Calculated properties

r2SCAN predicts that an O atom (bonded to 1 In, 1 Ga and 1 Zn; 3.43 Å from the defect) at interstitial H (charge -1; as a hydroxyl; nearest metals Zn at 2.5 Å, Zn at 2.6 Å, Ga at 2.7 Å, Zn at 2.8 Å and Ga at 3.2 Å) in a-InGaZnO<sub>4</sub> obtained at a quenching rate of 3 K ps⁻¹ (remark: not checked against measurements; a learned potential made the glass; metals trap two of the electrons, and in HSE06 such forms are almost never as stable as charge +1; includes a lasting rearrangement of the glass; without the cell's charged background, about 0.2 eV higher per unit of positive charge; with the core hole its sign may differ) has an O 1s binding energy shift in the initial-state approximation, relative to the O mean in the pristine film of 0.06 eV and an initial-state O 1s core-level binding energy shift relative to the same atom in the defect-free structure of -0.22 eV.